At the TM level, InGa2Zn [Pmmm] shows an electronic density of states near the Fermi level (within about 0.2 eV) of 0.372 states/eV per atom and a mean Fermi velocity ⟨v_F⟩ of 9.866 10⁵ m/s. According to r2SCAN+SOC, Hf3Mo [Immm] (on the lattice of Ti3Mo) has an electronic density of states near the Fermi level (within about 0.2 eV) of 0.967 states/eV per atom and a mean Fermi velocity ⟨v_F⟩ of 4.247 10⁵ m/s. According to r²SCAN, Pt8Ag [I4/mmm] (on the lattice of Pt8Cu) has an electronic density of states near the Fermi level (within about 0.2 eV) of 1.262 states/eV per atom. According to LDA, Hf3Ti2In [Cmmm] has an electronic density of states near the Fermi level (within about 0.2 eV) of 1.222 states/eV per atom.